DFT results

HSE06+D3(BJ) run on YAsSe4 (P-1), at 0.5 GPa finished: computed smallest direct gap = 1.230 eV
r2SCAN+D3(BJ) run on Ba2Ag3In (No. 8) finished: formation energy = -0.31 eV/atom
WC run on dicobalt silicide (No. 225), (001)-plane biaxial strain: +1% finished: computed band gap = 0.00 eV; vs observed: unstrained Co2Si (Pnma): band gap 0 eV (metallic, no gap)
r2SCAN+D3(BJ)-ATM run on Ga3GeCN3 (Pm), at 4.5 GPa finished: computed smallest direct gap = 2.650 eV
HSE06 run on Ba2PdLi (No. 160), in the unit cell of Ba2NiLi finished: computed band gap = 0.00 eV
r2SCAN run on In2GaAl2P3Sb2 (No. 8) finished: hole mass (harmonic mean over directions) = 0.286 m_e, highest zone-centre vibration of the computed cell = 415.4 cm⁻¹, energy of mixing from Ga3Al2P3Sb2 and In3Al2P3Sb2 in the Imm2 structure = -2.416 meV/atom
MACE-MPA-0 (machine-learned potential) run on Al2MoNi (Cmmm) finished: volume = 13.6 Å³/atom
WC run on Li2SOH2 (No. 31) (remark: doubtful: it relaxed to a cell whose proportions differ from the given one's by over 8%) finished: volume = 10.6 Å³/atom